Computed values

At the r²SCAN+rVV10 level, TaOBr3 (space group P21/m) shows a G-modulus of 15 GPa and an E of 38 GPa. At the r²SCAN level, SrRh2Bi2 intermetallic (space group P21/m) shows a G-modulus of 14 GPa and an E of 39 GPa. At the GGA-PBEsol level, Ti3ZnN (space group Pm-3m) shows a G-modulus of 102 GPa and an E of 256 GPa. At the r²SCAN level, ScAl2V8(BO3)11 (space group R32) shows a G-modulus of 93 GPa and an E of 243 GPa.